| Crystal | Case | Method | Remark | Result |
|---|---|---|---|---|
| amorphous SiO2 with 4.1 OH/nm² | reaction [C2F3O2]* + Ru(tmm)(CO)3 → [C2F3O2]Ru(tmm)(CO)2* + CO (Ru(tmm)(CO)3 = tricarbonyl(trimethylenemethane)ruthenium) at a full inhibitor layer of CF3COOH (bound by CF3COOH + OH* → C2O2F3* + H2O; 3.4 per nm²), slab cell with a surface area of 1.45 nm² | r2SCAN+rVV10 | not checked against measurements; one patch of a glass that a learned potential made; the slab has a lower form | reaction energy (from the separated reactants to the adsorbed products) 0.86 eV; reaction energy (from the separated reactants to the separated products) 1.17 eV |
| the reaction Ir(cyclo[CCHCHCHCH])(CO)2* → Ir(CO)2* + cyclo[CCHCHCHCH]* on Si-terminated IrSi(011) (axes b < a < c) | - | RPBE//rev-vdW-DF2 | this method puts whole depositions too far uphill | reaction energy (each species adsorbed separately) -0.37 eV |
| *CH2OH → *CHOH + *H on t-MoSi2(112) (tetragonal phase, Si-terminated) | - | optB88-vdW//rev-vdW-DF2 | not checked against measurements; the surface itself rearranges | reaction energy (each species adsorbed separately) 0.21 eV |
| hydrogenated amorphous Si network (H12Si108) in which 10% of the atoms are H | reaction Si-Si + H2O → Si-OH + H-Si of one molecule with one Si-Si bond, avg. over 3 typical bond sites | rev-vdW-DF2 on r2SCAN+rVV10 geometries | the same calculation in r2SCAN+rVV10 missed its lab check on reaction energies; a learned potential made the glass; some cells of the glass have a lower form; many such bonds gave no path | reaction energy (from the free gas and the empty glass, negative if favourable) 0.72 eV |